Calculated properties

formula  system  theory  remark  result
amorphous HfF4  reaction Hf(hfac)4* → Hf vacancy + Hf(hfac)4(g) at a top Hf atom (originally bonded to 6 F), 1.39 nm² cell  rev-vdW-DF2//r2SCAN+rVV10  not checked against measurements; a state may be metastable; crowded by its periodic images; one site of one small amorphous model  energy change on desorption of the etch product 1.11 eV
the gas-phase reaction TaCl5(PMe3) → TaCl5 + PMe3  -  PBE0-D3(BJ)  -  reactant Ta-P distance to the leaving group 2.692 Å; total Mayer-Wiberg bond order to the leaving ligand 0.49; inverse compliance constant of the breaking bond 113 N/m; Bader charge of the leaving ligand in the reactant 0.23 e; electronic dissociation energy to unrelaxed fragments 197 kJ mol⁻¹